DFT results

formula & case & theory & energy of mixing from TaMoTe4 and TaMoSe4 as such sheets [meV/atom] \\
\hline
MoSeTaTe3 & two-dimensional structure & PET-OMAD-S (machine-learned potential) & 9.431 \\
MoSe2TaTe2 & two-dimensional structure & PET-OMAD-S (machine-learned potential) & -4.519 \\